With r²SCAN+rVV10, we obtain for PdB26N27 (P1) a density of 2.61 g cm⁻³, an energy relative to competing phases of 101 meV per atom and a cohesive energy per atom of 6.77 eV per atom.

With r2SCAN meta-GGA, we obtain for the (010) surface of Bi8CuAl7(BO3)16 (P1) (remark: may be polar) a surface formation energy of 0.77 J m-2.

Calculations on the (01-12) face of molybdenum nitride (Mo3N2) (R-3m) with DFT (PBEsol) yield a surface formation energy of 2.94 J m-2.

With r²SCAN+rVV10, we obtain for Zr4GeTe5 (C2/m) an E_form of -1.02 eV per atom.

With r2SCAN meta-GGA, we obtain for strontium zirconium oxide (Sr6ZrO8) (Fm-3m) a self-trapped hole level depth of 1.67 eV and a self-trapped hole (STH) binding energy of 0.617 eV.

Calculations on vanadium copper carbide (V15CuC8) (Cm) with r2SCAN meta-GGA yield a G of 111 GPa and an elastic modulus of 287 GPa.

Calculations on the (100) face of titanium nitride (TiN) with r2SCAN meta-GGA (remark: on (100), O next to Ti, H to N and Ti) yield an energy barrier for H2O dissociation from the molecularly adsorbed state (r²SCAN) of 0.39 eV and a transition-state energy E_TS for dissociative adsorption of H2O (r²SCAN) of -0.173 eV.

With r²SCAN+rVV10, we obtain for rhodium copper antimonide (Rh3Cu2Sb) (P-3m1) an incompressibility of 210 GPa.